Simulation summary

Calculations on Co2NiGa3 (P-3m1) with r²SCAN yield a net magnetic moment μ of 0.31 μ_B/atom.
With r²SCAN, we obtain for Li11B12C12 (P-31m) a net magnetic moment μ of 0.00 μ_B/atom.